DFT results

Task: estimate the HSE12 result for the (112̄0) RbLiSnF₆ surface (space group #149) (8.1 Å film) (remark: doubtful: it includes the strain energy of another functional's geometry).
Answer: surface energy σ 0.68 J/m2

Task: estimate the DFT (r2SCAN) result for Ta3Ru4Al (space group P4/mmm).
Answer: ΔE_f -0.55 eV per atom

Task: estimate the DFT (r2SCAN) result for Pb substituting for Sb in CdSb2 (space group I4122) (1 in 16).
Answer: lattice parameter a 8.741 Å, lattice parameter c 5.058 Å, average bond length at the dopant site (4 nearest neighbors) 3.026 Å and relative change in volume per atom 0.234 %

Q: What does DFT (LDA) give for Mn substituting for Li in LiCu3TiTe4 (space group P-43m) (1 in 4)?
A: The total magnetic moment per cell is 4.001 μB and the largest atomic spin magnetic moment is 3.575 μB.